{"compound": "Ruddlesden-Popper Ba₂ZrO₄", "space_group": "I4/mmm", "method": "r²SCAN", "holes' distance to the next band at their edge [eV]": 0.53, "holes' least distance to the next band, among the states near their edge [eV]": 0.27, "distance from the holes' edge to the other spin's [eV]": 0.00}